Computed values

Calculations on the silicon-fluorine pair (SiZr–FO) in monoclinic ZrO2 (defect charge -1, O site with CN = 4, host d(O–Zr) = 2.15–2.27 Å) with DFT (r2SCAN) yield a Bader atomic charge at a single Zr site (distance to defect centre: 3.1 Å) of 2.66 e, a mean QTAIM charge q(O) of 2 atoms 3.2 Å from the centre of the defect of -1.31 e, a Bader atomic charge at a single O site (distance to defect centre: 3.4 Å) of -1.36 e, a Bader atomic charge at a single O site (distance to defect centre: 3.5 Å) of -1.31 e, a Bader atomic charge at a single O site (distance to defect centre: 3.7 Å) of -1.36 e and a mean QTAIM charge q(Zr) of 2 atoms 3.9 Å from the centre of the defect of 2.66 e.